We ran DFT (r2SCAN) on a Ga atom (bonded to 5 O; 3.86 Å from the defect) at an O vacancy (charge +2; the missing O was bonded to 3 Ga; nearest metals Ga at 1.6 Å, Ga at 2.3 Å, Ga at 3.0 Å, Ga at 3.2 Å and Ga at 3.3 Å) in amorphous In-Ga-Zn oxide (In:Ga:Zn = 1:4:1) (remark: such values missed their lab check; a learned potential made the glass; includes a lasting rearrangement of the glass) and found that its ⁷¹Ga quadrupole coupling constant (C_Q) is 22.5 MHz and its electric-field-gradient (EFG) asymmetry η is 0.54.

We ran HSE06 on r²SCAN geometries on a Ga atom (bonded to 4 O; 3.99 Å from the defect) at an O vacancy (charge +2; the missing O was bonded to 3 Ga; nearest metals Ga at 1.9 Å, Ga at 2.2 Å, Ga at 2.3 Å, Ga at 3.0 Å and Ga at 3.5 Å) in amorphous ternary oxide containing gallium and zinc in a mole ratio of 5 to 1 (remark: such values missed their lab check; a learned potential made the glass) and found that its ⁷¹Ga quadrupole coupling constant (C_Q) is -16.4 MHz.